Calculated properties

compound	symmetry	method	result
VCuF8	P-1, no. 2	r2SCAN+U	volumetric mass density 3.51 g/cm3; energy relative to the most stable decomposition products 142 meV atom⁻¹
Pd2ZrHf	Amm2, no. 38	r²SCAN	volumetric mass density 10.69 g/cm3; energy relative to the most stable decomposition products 0 meV atom⁻¹; cohesive energy 5.74 eV per atom; electronic DOS g(EF) 0.53 per eV per atom
MnKI4	Fdd2, no. 43	PBE	volumetric mass density 3.04 g/cm3; energy relative to the most stable decomposition products 44 meV atom⁻¹; cohesive energy 2.35 eV per atom
Li3Fe2O5	C2/m	r2SCAN+U	volumetric mass density 4.02 g/cm3